DFT results

## methylated amorphous SiO2 (a model of SiOCH), with 2.8 Si-CH3 and 1.4 OH per nm², reaction OH* + BuSH → SBu* + H2O (BuSH = butanethiol), 1.45 nm² cell, gas at 10 Pa
transition-state theory on ωB97M-V//r2SCAN+rVV10 results
remark: r2SCAN+rVV10 missed its lab check on sticking probabilities; one patch of a glass that a learned potential made; the slab may have a lower form; with estimated vibrations
Arrhenius activation energy for reaction from the adsorbed state (250 °C): 1.77 eV
decadic logarithm of the rate coefficient in s⁻¹ for reaction out of the adsorbed state at 250 °C: -5.5
decadic logarithm of the reverse reaction rate constant, k in s⁻¹, at 250 °C: 2.8
log10 of the probability of reaction per gas-surface collision at 250 °C: -16.2

## amorphous Al2O3 with 7.2 OH per nm², reaction O-H* + Ru(EtCp)2 → O-Ru(EtCp)* + EtCpH (Ru(EtCp)2 = bis(ethylcyclopentadienyl)ruthenium) at a full inhibitor layer of (dimethylamino)trimethylsilane (bound by SiMe3(NMe2) + H* → SiC3H9* + C2H7N; 2.7 per nm²), less one molecule per cell,, 1.11 nm² cell, gas at 10 Pa
transition-state theory on optB88-vdW//r2SCAN+rVV10 results
remark: not checked against measurements; an unconfirmed saddle; one patch of a glass that a learned potential made; the slab has a lower form; with estimated vibrations
Arrhenius activation energy for reaction from the adsorbed state (250 °C): 2.72 eV
decadic logarithm of the rate coefficient in s⁻¹ for reaction out of the adsorbed state at 250 °C: -14.3
decadic logarithm of the reverse reaction rate constant, k in s⁻¹, at 250 °C: 1.2
log10 of the probability of reaction per gas-surface collision at 250 °C: -21.9

## bare W(110), reaction Mo(CO)6 → Mo(CO)6* (between the inhibitors) at a full inhibitor layer of ethanol (bound by EtOH → C2H5O* + ½ H2; 6.7 per nm²), 1.48 nm² cell, gas at 10 Pa
transition-state theory on rev-vdW-DF2//r2SCAN+rVV10 results
remark: not checked against measurements; from a constrained structure, not a true saddle; the inhibitors move aside, over an unknown barrier; the top may be a constrained point on the way into the layer; with estimated vibrations
Arrhenius activation energy for reaction from the adsorbed state (250 °C): 2.84 eV
decadic logarithm of the rate coefficient in s⁻¹ for reaction out of the adsorbed state at 250 °C: -17.0
decadic logarithm of the reverse reaction rate constant, k in s⁻¹, at 250 °C: -21.6
log10 of the probability of reaction per gas-surface collision at 250 °C: -31.1

## Ru(0001)-(2×2)-O (0.25 ML, hcp sites), reaction aniline → C6H6N* + H* (by C-H scission, on the surface's metal atoms), 10 Pa gas pressure, 1.01 nm² cell
transition-state theory on rev-vdW-DF2//r2SCAN+rVV10 results
remark: this method missed its lab check on sticking probabilities
Arrhenius activation energy for reaction from the adsorbed state (250 °C): 0.93 eV
decadic logarithm of the rate coefficient in s⁻¹ for reaction out of the adsorbed state at 250 °C: 3.7
decadic logarithm of the reverse reaction rate constant, k in s⁻¹, at 250 °C: 7.6
log10 of the probability of reaction per gas-surface collision at 250 °C: -0.6

## amorphous Si3N4 with 4.3 NH2 and 4.3 NH per nm², reaction N-H* + PH2(tBu) → N-PH(tBu)* + H2 (PH2(tBu) = (tert-butyl)phosphine), 1.16 nm² cell, gas at 10 Pa
transition-state theory on rev-vdW-DF2//r2SCAN+rVV10 results
remark: this method missed its lab check on sticking probabilities; its edge-sharing tetrahedra may be unusually reactive; one patch of a glass that a learned potential made; the slab has a lower form; with estimated vibrations
Arrhenius activation energy for reaction from the adsorbed state (250 °C): 2.05 eV
decadic logarithm of the rate coefficient in s⁻¹ for reaction out of the adsorbed state at 250 °C: -8.9
decadic logarithm of the reverse reaction rate constant, k in s⁻¹, at 250 °C: -4.6
log10 of the probability of reaction per gas-surface collision at 250 °C: -21.7

## amorphous HfO2 with 6.7 OH per nm², reaction Hf(NMe2)4 → HfC8H24N4(H)* (in which the surface's O-H bond parts, with what it took from the surface in brackets; Hf(NMe2)4 = tetrakis(dimethylamido)hafnium) at a full inhibitor layer of trichloro(propyl)silane (bound by Si(nPr)Cl3 + H* → SiC3H7Cl2* + HCl; 2.5 per nm²), 1.19 nm² cell, gas at 10 Pa
transition-state theory on rev-vdW-DF2//r2SCAN+rVV10 results
remark: not checked against measurements; one patch of a glass that a learned potential made; with estimated vibrations
Arrhenius activation energy for reaction from the adsorbed state (250 °C): 0.47 eV
decadic logarithm of the rate coefficient in s⁻¹ for reaction out of the adsorbed state at 250 °C: 5.1
log10 of the gross forward rate per site in s⁻¹ at 250 °C, not corrected for the reverse reaction: -4.7